When an O atom (bonded to 4 In; 2.90 Å from the defect) at an O vacancy (charge +2; the missing O was bonded to 4 In; nearest metals In at 2.3 Å, In at 2.5 Å, In at 2.5 Å, In at 3.1 Å and In at 3.6 Å) in amorphous In-Ga-Zn-O (In:Ga:Zn = 10:1:1) is calculated with HSE06 on r2SCAN geometries (remark: such values missed their lab check; a learned potential made the glass), the quadrupole coupling C_Q of ¹⁷O is -4.42 MHz.

We ran PBEsol on r2SCAN geometries on Fe migration by the interstitial mechanism in WSi2 (space group I4/mmm) (remark: not checked against measurements; a lower path may be missing) and found that its migration barrier (along [001]) is 3.05 eV and its migration barrier (in all three dimensions) is 3.30 eV.

When an As–N defect pair (As_C–N_C) in diamond (carbon) (charge +1, spin 1/2, about Cs symmetry, nucleus: N with 2 C at 1.44 Å and 1 As at 1.71 Å, part of the defect, 2.05 Å from the atom with the most spin) is calculated with DD-PBE0 on HSE06 geometries, the isotropic ¹⁴N hyperfine coupling a is 98.8 MHz, the axial ¹⁴N hyperfine coupling b (A∥ = a + 2b) is 9.19 MHz, the quadrupole coupling eQVzz/h of ¹⁴N is -4.98 MHz and the net spin on the atom (in its Voronoi cell) is 0.166 electrons.

We ran r²SCAN on an O–Ta defect pair (O_Se–Ta_W) in 2H-tungsten diselenide (2H polytype, at the measured lattice, charge -1, Cs symmetry, atom: the defect's O, with 2 W and 1 Ta as neighbours) and found that its single-atom (Einstein) wavenumber (stiffest axis, with all other atoms held) is 507 cm-1, its single-atom (Einstein) wavenumber (middle axis, with all other atoms held) is 479 cm-1 and its single-atom (Einstein) wavenumber (softest axis, with all other atoms held) is 476 cm-1.

We ran HSE06-D3(BJ)//r2SCAN+rVV10 on the reaction O-Ti(NMe2)3* + O → O-Ti(NMe2)2(NMeCH2)* + OH (hydrogen abstraction by a radical; following O-H* + Ti(NMe2)4 → O-Ti(NMe2)3* + HNMe2; the grafted Ti is bonded to one O of the surface) on hydroxylated anatase TiO2(001) surface with a terminal OH density of 4.7 nm⁻² (1.28 nm² simulation cell) (remark: not checked against measurements; its electronic state is in doubt; the starting surface has a lower form) and found that its reaction energy (from the separated reactants to the separated products) is -1.17 eV.

We ran r2SCAN+rVV10 on the reaction O-Zr(C5H5)(NMe2)2* + H2O → O-Zr(C5H5)(NMe2)(OH)* + HNMe2 (co-reactant's ligand exchange; following O-H* + ZrCp(NMe2)3 → O-Zr(C5H5)(NMe2)2* + HNMe2; the grafted Zr is bonded to two O of the surface) on amorphous InGaZnO4 with 6.9 OH per nm² (1.16 nm² cell) (remark: this method missed its lab check on barriers; a higher saddle may lie on the way; a lower path may exist; one patch of a glass that a learned potential made; the saddle may be that of another motion) and found that its activation barrier (from the adsorbed state) is 0.83 eV, its transition-state energy (relative to the separated reactants) is -0.16 eV and its reverse barrier (from the adsorbed products) is 0.99 eV.

When an N atom (in C9H17N2Zr; bonded to 2 C and Zr, and to Ti of the surface; one of 2 alike) of the adsorbed product of the step ZrCp(NMe2)3 → Zr(C5H5)(NMe2)2* + NMe2* on bare, unpassivated (100) TiN (at a coverage of 0.86/nm²) is calculated with PBEsol ΔSCF on r2SCAN+rVV10 geometries (remark: not checked against measurements; the program warned about the relaxation's electronic state; the product may have lower forms), the core-level N 1s binding-energy shift (relative to N bonded to 2 C and Zr in gaseous ZrCp(NMe2)3, a mean over 3 such atoms, after adding the adsorbate-free surface's work function) is -1.02 eV.

When gas-phase ligand exchange between ReF6 and AlH(CH3)2 to form ReHF5 and Al(CH3)2F is calculated with ωB97X-D3(BJ), the reaction entropy at 298 K and 1 bar is 25.7 J/(mol K) and the zero-point contribution to the reaction enthalpy is 7.5 kJ/mol.